Calculated properties

- Ta<sub>2</sub>SiGe [Cmmm]: PBEsol shear sound speed (polycrystalline) 2.613 km s⁻¹, Debye temperature derived from elastic moduli 345.7 K
- Ru3Zr2Si [P-3m1]: r2SCAN shear sound speed (polycrystalline) 3.349 km s⁻¹, Debye temperature derived from elastic moduli 444.9 K
- Bi<sub>3</sub>Sc<sub>4</sub>SbSe<sub>4</sub> [I4mm]: PET-OMat-S (machine-learned potential) shear sound speed (polycrystalline) 2.037 km s⁻¹, Debye temperature derived from elastic moduli 229.2 K
- Ga<sub>2</sub>ZnSe<sub>3</sub>S [Cm]: PET-OMat-S+D3(BJ) (machine-learned potential) shear sound speed (polycrystalline) 2.382 km s⁻¹, Debye temperature derived from elastic moduli 277.6 K
- AlYN<sub>2</sub> [C2/m]: PBEsol shear sound speed (polycrystalline) 3.714 km s⁻¹, Debye temperature derived from elastic moduli 515.5 K
- Bi<sub>2</sub>CaBa<sub>2</sub> [P-3m1]: r2SCAN shear sound speed (polycrystalline) 1.202 km s⁻¹, Debye temperature derived from elastic moduli 114.7 K
- Al<sub>5</sub>In<sub>2</sub>As<sub>7</sub> [R3m]: PBEsol shear sound speed (polycrystalline) 2.839 km s⁻¹, Debye temperature derived from elastic moduli 325.1 K
- Cs2Na3LiP2 [Pm]: PBEsol shear sound speed (polycrystalline) 1.558 km s⁻¹, Debye temperature derived from elastic moduli 168.3 K
- SrBa<sub>3</sub>SSe<sub>3</sub> [Pmmm]: PET-MAD-S 1.6 (machine-learned potential) shear sound speed (polycrystalline) 2.389 km s⁻¹, Debye temperature derived from elastic moduli 243.0 K
- PtRhRuW [Pmmm]: PBEsol shear sound speed (polycrystalline) 3.262 km s⁻¹, Debye temperature derived from elastic moduli 445.9 K
- AlSc<sub>3</sub>AsS<sub>3</sub> [Immm]: PET-OMAD-S (machine-learned potential) shear sound speed (polycrystalline) 3.279 km s⁻¹, Debye temperature derived from elastic moduli 417.3 K
- Zn<sub>3</sub>Mg<sub>2</sub>S<sub>2</sub>Te<sub>3</sub> [Imm2]: PBEsol shear sound speed (polycrystalline) 2.117 km s⁻¹, Debye temperature derived from elastic moduli 239.0 K
- Cu₂AlInSeSTe₂ [P1]: PET-MAD-S 1.6+D3(BJ) (machine-learned potential) shear sound speed (polycrystalline) 2.093 km s⁻¹, Debye temperature derived from elastic moduli 240.7 K
- W<sub>2</sub>SiC [Imm2]: PBEsol shear sound speed (polycrystalline) 3.129 km s⁻¹, Debye temperature derived from elastic moduli 446.1 K
- PbHgCuLiTe<sub>4</sub> [I-4]: PET-MAD-S 1.6 (machine-learned potential) shear sound speed (polycrystalline) 1.246 km s⁻¹, Debye temperature derived from elastic moduli 130.9 K
- GaBAsSb [Pmm2]: PBEsol shear sound speed (polycrystalline) 2.980 km s⁻¹, Debye temperature derived from elastic moduli 361.1 K
- CoAlCu [I4mm]: HSE06 shear sound speed (polycrystalline) 3.473 km s⁻¹, Debye temperature derived from elastic moduli 507.9 K
- Sr2Zn3O5 [Immm]: PBEsol shear sound speed (polycrystalline) 3.060 km s⁻¹, Debye temperature derived from elastic moduli 435.6 K
- GaInZnTeS<sub>3</sub> [P1]: MACE-MPA-0 (machine-learned potential) shear sound speed (polycrystalline) 2.211 km s⁻¹, Debye temperature derived from elastic moduli 247.3 K
- SnLi<sub>2</sub>K<sub>2</sub>Te<sub>4</sub> [Fmm2]: PBEsol shear sound speed (polycrystalline) 1.577 km s⁻¹, Debye temperature derived from elastic moduli 166.6 K
- CdAg<sub>2</sub>GeS<sub>2</sub>TeSe [P1]: PBEsol shear sound speed (polycrystalline) 1.664 km s⁻¹, Debye temperature derived from elastic moduli 190.9 K
- ZnMgSi<sub>2</sub>As<sub>4</sub> [Pc]: PBEsol shear sound speed (polycrystalline) 2.832 km s⁻¹, Debye temperature derived from elastic moduli 333.9 K
- BaSr3SSe3 [Pmmm]: PET-MAD-S 1.6 (machine-learned potential) shear sound speed (polycrystalline) 2.587 km s⁻¹, Debye temperature derived from elastic moduli 270.3 K
- Gd3YO4F4 [Cm]: SevenNet-0 (machine-learned potential) shear sound speed (polycrystalline) 2.786 km s⁻¹, Debye temperature derived from elastic moduli 384.3 K